Ba2Ir2Ga (C2/c, monoclinic) | r2SCAN | Drude plasma frequency: 2.54 eV | rms Fermi velocity ⟨v_F²⟩^(1/2): 3.60 ×10⁵ m/s | ρλ: 30.4 ×10⁻¹⁶ Ω m² | lowest Drude plasma frequency: 2.04 eV | maximum Drude plasma frequency: 3.10 eV | resistivity scaling figure of merit ρλ for the best axis: 22.1 ×10⁻¹⁶ Ω m²
TaPtAl (F-43m, cubic) | r²SCAN shifted to the HSE06 gap | linear absorption coefficient (direct transitions, 589 nm): 25 per μm | limiting efficiency of a 0.5-micrometre-thick solar cell based on the direct absorption spectrum: 33.0 %